{"compound": "tetragonal FeRhCu", "space_group": "#129", "method": "r²SCAN", "Vzz(Fe) [×10²¹ V/m²]": -0.33, "asymmetry parameter of the electric field gradient at Fe": 0.00, "Vzz(Rh) [×10²¹ V/m²]": 4.15, "asymmetry parameter of the electric field gradient at Rh": 0.00, "Vzz(Cu) [×10²¹ V/m²]": 0.49, "asymmetry parameter of the electric field gradient at Cu": 0.00}
{"compound": "monoclinic La3GaP", "space_group": "#12", "method": "r²SCAN+rVV10", "Vzz(Ga) [×10²¹ V/m²]": 2.68, "asymmetry parameter of the electric field gradient at Ga": 0.45, "abs(CQ) for Ga [MHz]": 11.1, "max. NQR freq. (Ga) [MHz]": 5.72, "Vzz(P) [×10²¹ V/m²]": 0.72, "asymmetry parameter of the electric field gradient at P": 0.38}
{"compound": "rhombohedral Y3MgIn3Te8", "space_group": "#166", "method": "r²SCAN+rVV10", "Vzz(Y) [×10²¹ V/m²]": 1.71, "asymmetry parameter of the electric field gradient at Y": 0.52, "Vzz(Mg) [×10²¹ V/m²]": -0.22, "asymmetry parameter of the electric field gradient at Mg": 0.00, "abs(CQ) for Mg [MHz]": 1.04, "max. NQR freq. (Mg) [MHz]": 0.313}
{"compound": "cubic Eu3Ir4Ge4", "space_group": "#217", "method": "r²SCAN", "Vzz(Eu) [×10²¹ V/m²]": -31.9, "asymmetry parameter of the electric field gradient at Eu": 0.00, "abs(CQ) for Eu [MHz]": 696, "max. NQR freq. (Eu) [MHz]": 209, "Vzz(Ge) [×10²¹ V/m²]": -12.0, "asymmetry parameter of the electric field gradient at Ge": 0.00}
{"compound": "tetragonal YVMnSi2", "space_group": "#119", "method": "r²SCAN", "Vzz(Y) [×10²¹ V/m²]": -2.65, "asymmetry parameter of the electric field gradient at Y": 0.00, "Vzz(V) [×10²¹ V/m²]": -0.57, "asymmetry parameter of the electric field gradient at V": 0.00, "abs(CQ) for V [MHz]": 0.718, "max. NQR freq. (V) [MHz]": 0.154}
{"compound": "monoclinic Sr2PbPtO6", "space_group": "#14", "method": "r²SCAN", "Vzz(Sr) [×10²¹ V/m²]": -5.31, "asymmetry parameter of the electric field gradient at Sr": 0.25, "abs(CQ) for Sr [MHz]": 39.2, "max. NQR freq. (Sr) [MHz]": 6.49, "Vzz(Pb) [×10²¹ V/m²]": -3.61, "asymmetry parameter of the electric field gradient at Pb": 0.42}
{"compound": "rhombohedral K4HgSb2", "space_group": "#166", "method": "r²SCAN+rVV10", "Vzz(Sb) [×10²¹ V/m²]": 24.6, "asymmetry parameter of the electric field gradient at Sb": 0.00, "abs(CQ) for Sb [MHz]": 323, "max. NQR freq. (Sb) [MHz]": 96.8}
{"compound": "monoclinic Na4MnGe2Se6", "space_group": "#5", "method": "r²SCAN", "Vzz(Mn) [×10²¹ V/m²]": -0.68, "asymmetry parameter of the electric field gradient at Mn": 0.87, "abs(CQ) for Mn [MHz]": 5.46, "max. NQR freq. (Mn) [MHz]": 1.47, "Vzz(Ge) [×10²¹ V/m²]": -5.64, "asymmetry parameter of the electric field gradient at Ge": 0.04}
{"compound": "Cu2AlSe2S", "space_group": "Cc", "method": "r²SCAN", "Vzz(Al) [×10²¹ V/m²]": -0.55, "asymmetry parameter of the electric field gradient at Al": 0.69, "abs(CQ) for Al [MHz]": 1.94, "max. NQR freq. (Al) [MHz]": 0.539, "Vzz(S) [×10²¹ V/m²]": 3.46, "asymmetry parameter of the electric field gradient at S": 0.96}
{"compound": "tetragonal VNi15Ge4", "space_group": "#123", "method": "r²SCAN", "Vzz(V) [×10²¹ V/m²]": 1.65, "asymmetry parameter of the electric field gradient at V": 0.00, "abs(CQ) for V [MHz]": 2.07, "max. NQR freq. (V) [MHz]": 0.443}
{"compound": "rhombohedral MnSeS", "space_group": "#160", "method": "r²SCAN+rVV10", "Vzz(Mn) [×10²¹ V/m²]": 0.50, "asymmetry parameter of the electric field gradient at Mn": 0.88, "abs(CQ) for Mn [MHz]": 3.95, "max. NQR freq. (Mn) [MHz]": 1.07, "Vzz(Se) [×10²¹ V/m²]": -5.45, "asymmetry parameter of the electric field gradient at Se": 0.16}
{"compound": "orthorhombic FeSO3", "space_group": "#62", "method": "r²SCAN+U", "Vzz(Fe) [×10²¹ V/m²]": 16.1, "asymmetry parameter of the electric field gradient at Fe": 0.47, "Vzz(S) [×10²¹ V/m²]": -22.7, "asymmetry parameter of the electric field gradient at S": 0.07, "abs(CQ) for S [MHz]": 38.0, "max. NQR freq. (S) [MHz]": 19.0}